First-principles data

| compound | symmetry | method | result |
|---|---|---|---|
| Ba3Sr2Ta2Nb2O15 | P3m1 | vdW-DF | harmonic mean of the directional hole effective masses 1.528 m_e |
| AlGa$_2$Zn$_6$BN$_8$ | No. 1 | GGA-PBEsol | harmonic mean of the directional hole effective masses 1.053 m_e; energy relative to the composition-weighted average of Zn$_3$GaAlN$_4$ and Zn$_3$GaBN$_4$ in their Cc forms -1.158 meV per atom |